{"compound": "Cd₂Zn₃S₃Se₂(11-20) surface", "space_group": "R3m", "system": "7.9 Å film", "method": "DFT-PBE", "IP [eV]": 5.9}
{"compound": "MnCoPd2", "space_group": "Pmmm", "method": "DFT-PBE", "Hill-averaged Poisson ratio": 0.306, "longitudinal sound velocity v_l (polycrystalline) [km s⁻¹]": 5.053, "transverse wave speed c_T in a polycrystalline solid [km s⁻¹]": 2.669, "θ_D^el [K]": 367.8}
{"compound": "W3MoS2Se6", "space_group": "Cm", "method": "rev-vdW-DF2", "lattice parameter a [Å]": 26.41, "cell parameter along the b axis [Å]": 3.268, "c lattice constant [Å]": 5.661}
{"compound": "CoNi2Al3", "space_group": "P21/m", "method": "PET-OMat-S (machine-learned potential)", "ΔH_f [eV atom⁻¹]": -0.6}